Compound  Space group  Functional  Cell volume per atom [Å3/atom]
CoIn2Te4  P-3m1, No. 164  r2SCAN+rVV10  31